Crystal & Symmetry & Functional & Imaginary part of the interband dielectric function at 3 eV & Imaginary part of the interband dielectric function at 5 eV \\
\hline
HfMn2B2 & I4/mmm & r²SCAN & 20 & 7.6 \\